| Formula | Symmetry | Case | Method | Remark | Formation energy [eV] |
|---|---|---|---|---|---|
| SrPtAl₂ | R3̄m, rhombohedral | neutral Pt-on-Al antisite (PtAl), 32-atom cell, from the pure elements | HSE | doubtful: it includes the strain energy of another functional's geometry | -0.63 |
| Ni₉InSn₂ | P4/mmm, tetragonal | neutral missing Ni atom (VNi) (site 3 of 4), 48-atom cell, from the pure elements | PET-OMat-S (machine-learned potential) | - | 0.98 |
| MgBe₂P₂ | P3̄m1, trigonal | neutral missing Be atom (VBe), 45-atom cell, from the pure elements | SCAN | - | 2.18 |
| ZrPd₁₄In | P4/mmm, tetragonal | neutral missing Pd atom (VPd) (site 5 of 5), 32-atom cell, from the pure elements | GGA-PBEsol | - | 1.56 |